gaseous Pd(dmap), name: (1-dimethylamino-2-propoxo)palladium; ωB97M-V//ωB97X-D3(BJ) (remark: not checked against measurements); adiabatic ionization energy: 6.83 eV
gaseous RhI4, name: rhodium tetraiodide; r2SCAN-D4//ωB97X-D3(BJ) (remark: not checked against measurements; a ground state's spin is unsure; this method's vertical and adiabatic electronic energies are in an impossible order, so at least one is poor); adiabatic IE with rearrangement upon ionization: 9.04 eV
gaseous Fe(C4H6)(CO), name: (butadiene)(carbonyl)iron; ωB97M-V//ωB97X-D3(BJ) (remark: not checked against measurements; unsure, as CCSD(T) disagrees; spin-contaminated); adiabatic ionization energy: 6.39 eV
gaseous Cu(acac)(C2Me2), name: (acetylacetonato)(2-butyne)copper; ωB97M-V//ωB97X-D3(BJ) (remark: not checked against measurements; the double hybrid and the other functionals disagree); adiabatic ionization energy: 7.21 eV
gaseous InMe(iPr-amd), name: (N,N'-diisopropylacetamidinato)(methyl)indium; ωB97M-V//ωB97X-D3(BJ) (remark: not checked against measurements); adiabatic ionization energy: 5.25 eV
gaseous La(OH)(OiPr), name: hydroxo(isopropoxo)lanthanum; ωB97M-V//ωB97X-D3(BJ) (remark: not checked against measurements); adiabatic ionization energy: 4.71 eV
gaseous SiH(NMe2)3, name: tris(dimethylamino)silane (3DMAS); CCSD(T)//ωB97X-D3(BJ) (remark: not checked against measurements); adiabatic ionization energy: 7.43 eV
gaseous ZnCl2, name: zinc dichloride; B2GP-PLYP-D3(BJ)//ωB97X-D3(BJ) (remark: not checked against measurements; this method's vertical and adiabatic electronic energies are in an impossible order, so at least one is poor); adiabatic ionization energy: 11.69 eV
gaseous Cr(CO)4(N2), name: tetracarbonyl(dinitrogen)chromium; PBE0-D3(BJ)//ωB97X-D3(BJ) (remark: not checked against measurements; the double hybrid and the other functionals disagree; a ground state's spin is unsure); adiabatic ionization energy: 7.49 eV
gaseous SeMe(tBu), name: (tert-butyl)(methyl)selenium; CCSD(T)//ωB97X-D3(BJ) (remark: not checked against measurements); adiabatic ionization energy: 8.02 eV
gaseous VCl3(OSiMe3), name: trichloro(trimethylsiloxo)vanadium; ωB97M-V//ωB97X-D3(BJ) (remark: not checked against measurements); adiabatic ionization energy: 8.50 eV; E(neutral) − E(anion) with both at the neutral equilibrium geometry: 2.86 eV; adiabatic electron affinity: 3.61 eV
gaseous Se(NHMe)(NEtMe), name: (ethylmethylamido)(methylamido)selenium; B2GP-PLYP-D3(BJ)//ωB97X-D3(BJ) (remark: not checked against measurements; the ion is at best metastable); adiabatic ionization energy: 7.16 eV; EA_ad (anion is a loosely bound fragment complex): -0.17 eV; vertical electron detachment energy of the weakly bound anionic fragment complex: 2.09 eV
gaseous BMe2(thf), name: dimethyl(tetrahydrofuran)boron; ωB97M-V//ωB97X-D3(BJ) (remark: not checked against measurements); adiabatic ionization energy: 3.70 eV
gaseous Ni(allyl)(hfac), name: (allyl)(hexafluoroacetylacetonato)nickel; r2SCAN-D4//ωB97X-D3(BJ) (remark: not checked against measurements; this method's vertical and adiabatic electronic energies are in an impossible order, so at least one is poor); adiabatic IE with rearrangement upon ionization: 8.85 eV
gaseous V(NtBu)Br3, name: tribromo(tert-butylimido)vanadium; B2GP-PLYP-D3(BJ)//ωB97X-D3(BJ) (remark: not checked against measurements); adiabatic ionization energy: 9.58 eV
gaseous SbH2(NHtBu), name: (tert-butylamido)dihydridoantimony; CCSD(T)//ωB97X-D3(BJ) (remark: not checked against measurements; the ion is at best metastable); adiabatic ionization energy: 7.86 eV; adiabatic electron affinity: -0.28 eV; anion vertical detachment energy: 0.82 eV